First-principles data

Calculations on the (010) surface of orthorhombic Ga2 Ru1 (Fddd) (Ga termination above Ru, from the bulk band edges) with HSE06 yield an ionization potential (IP) of 4.5 eV.

Calculations on the (01-12) surface of Rb4CdBr6 (R-3c) (ending in half a plane of Rb over Br, from the bulk band edges) with HSE06 yield an ionization potential (IP) of 5.5 eV.

Experiment gives NiO (Fm-3m) an ionisation energy of 5.4 eV. Calculations on the (100) surface of cubic nickel monoxide (Fm-3m) (NiO termination above NiO, from the bulk band edges) with r2SCAN+U yield an ionization potential (IP) of 5.3 eV.

In experiments on In2O3 (Ia-3), the ionisation energy is 8.15 eV. With r2SCAN, we obtain for the (001) surface of Rh2O3(III)-type indium sesquioxide (O termination above In and O, from the bulk band edges) an ionization potential (IP) of 6.5 eV.

Calculations on the (100) surface of orthorhombic Ca1 Mg1 P1 Sb1 Sr1 (Cmc2<sub>1</sub>) (Ca1 Mg1 P1 Sb1 Sr1 termination above Ca1 Mg1 P1 Sb1 Sr1, from the bulk band edges) with r2SCAN+rVV10 yield an ionization potential (IP) of 3.8 eV.

Calculations on the (100) surface of double perovskite BYNO (O termination above 2 Ba, from the bulk band edges) with HSE06 yield an ionization potential (IP) of 5.0 eV.

With r2SCAN, we obtain for the (10-10) surface of rhombohedral bismuth scandate (R3c) (O termination above O and BiSc, from the bulk band edges) an ionization potential (IP) of 6.0 eV.

With HSE06, we obtain for the (100) surface of orthorhombic Sc2 Se4 Sr1 (Pnma) (Sr termination above Se, from the bulk band edges) an ionization potential (IP) of 4.8 eV.

With r2SCAN+U, we obtain for the (100) surface of monoclinic Cr1 Cs1 O7 P2 (P2<sub>1</sub>/c) (O termination above O, from the bulk band edges) an ionization potential (IP) of 7.0 eV.

Calculations on the (10-110) surface of rhombohedral Ca4 Mg1 Te5 (R-3m) (Ca4 Mg1 Te5 termination above Ca4 Mg1 Te5, from the bulk band edges) with HSE06 yield an ionization potential (IP) of 4.9 eV.

With r2SCAN, we obtain for the (110) surface of orthorhombic Ba1 Cu1 F4 (Cmc2<sub>1</sub>) (F termination above Ba, from the bulk band edges) an ionization potential (IP) of 4.8 eV.

Measurements on ZnS (phase not stated) find an ionisation energy of 7.6 eV. With HSE06, we obtain for the (01-12) surface of 15R-zinc(II) sulfide (half a layer of Zn termination above S, Zn, S and Zn, from the bulk band edges) an ionization potential (IP) of 7.0 eV.

Calculations on the (110) surface of tetragonal Ag1 Cd2 Ga1 S4 (I-42m) (S termination above 2 Cd, from the bulk band edges) with HSE06 yield an ionization potential (IP) of 6.6 eV.

Calculations on the (100) surface of Ga2CrMoO6 (C2/c) (ending in Ga over O, from the bulk band edges) with HSE06 yield an ionization potential (IP) of 6.6 eV.

With r2SCAN+rVV10, we obtain for the (01-2) surface of triclinic C<sub>16</sub>H<sub>20</sub>Cl<sub>2</sub>FeMnN<sub>6</sub>O<sub>2</sub> (P-1) (HN termination above half a layer of H, CH and C<sub>3</sub>H, from the bulk band edges) an ionization potential (IP) of 5.4 eV.

Calculations on the (10-11) surface of rhombohedral Cl18 Nb6 Rb2 V1 (R-3) (Cl termination above V, from the bulk band edges) with r2SCAN+U yield an ionization potential (IP) of 5.5 eV.

With r2SCAN, we obtain for the (001) surface of tetragonal Ag1 In1 Mg2 S4 (I-42m) (half a layer of Mg termination above 2 S, from the bulk band edges) an ionization potential (IP) of 5.7 eV.

With HSE06, we obtain for the (12-32) surface of Ba3YScS6 (R-3c) (ending in YS (out of Y2S3) over S, from the bulk band edges) an ionization potential (IP) of 5.3 eV.

With HSE06, we obtain for the (110) surface of orthorhombic Ba3 P4 (Fdd2) (P termination above Ba, from the bulk band edges) an ionization potential (IP) of 3.4 eV.

Calculations on the (001) surface of orthorhombic Al1 Ga1 In1 Sb3 (Imm2) (half a layer of In termination above Sb and Al, from the bulk band edges) with r2SCAN+rVV10 yield an ionization potential (IP) of 4.4 eV.

With r2SCAN, we obtain for the (100) surface of orthorhombic B4 S7 Sn1 (Pmn2<sub>1</sub>) (half a layer of SnS termination above BS<sub>2</sub>, from the bulk band edges) an ionization potential (IP) of 5.5 eV.

With r2SCAN+U, we obtain for the (100) surface of monoclinic Fe1 In3 O10 Ti2 (P2<sub>1</sub>) (O termination above O and 2 O, from the bulk band edges) an ionization potential (IP) of 6.7 eV.

With HSE06, we obtain for the (101) surface of Hf2NiRuSb2 (I-42d) (ending in Ni over HfSb and Ni, from the bulk band edges) an ionization potential (IP) of 4.0 eV.

Calculations on the (101) surface of orthorhombic rubidium tetrathiotungstate (Pnma) (Rb termination above 2 S and S, from the bulk band edges) with r2SCAN+rVV10 yield an ionization potential (IP) of 5.2 eV.

Calculations on the (110) surface of PtSnTe (P213) (ending in Pt2SnTe over 2 Sn, from the bulk band edges) with r2SCAN yield an ionization potential (IP) of 4.6 eV.

With r2SCAN, we obtain for the (211) surface of orthorhombic B4 W1 Y1 (Pbam) (B4 W1 Y1 termination above B4 W1 Y1, from the bulk band edges) an ionization potential (IP) of 4.3 eV.

With r2SCAN, we obtain for the (10-10) surface of Na2PtC2 (P-3m1) (ending in Na over PtC2, from the bulk band edges) an ionization potential (IP) of 3.0 eV.

Calculations on the (210) surface of Mg3NF3 (Pm-3m) (ending in Mg2NF over MgF2, from the bulk band edges) with r2SCAN yield an ionization potential (IP) of 5.2 eV.

With r2SCAN+rVV10, we obtain for the (011) surface of triclinic C<sub>24</sub>H<sub>32</sub>CuN<sub>4</sub>O<sub>6</sub> (P-1) (H (out of 3 H) termination above 2 H (out of 3 H) and 2 H, from the bulk band edges) an ionization potential (IP) of 5.1 eV.

Calculations on the (001) surface of orthorhombic Ga2 S5 Sr2 (Pbca) (Sr termination above S, from the bulk band edges) with HSE06 yield an ionization potential (IP) of 5.1 eV.

With HSE06, we obtain for the (10-10) surface of hexagonal Ni3 O8 Zn2 (P6<sub>3</sub>mc) (half a layer of O termination above O, from the bulk band edges) an ionization potential (IP) of 7.9 eV.

Calculations on the (110) surface of cubic B6 O13 Zn4 (I-43m) (half a layer of Zn termination above 2 O, from the bulk band edges) with HSE06 yield an ionization potential (IP) of 8.0 eV.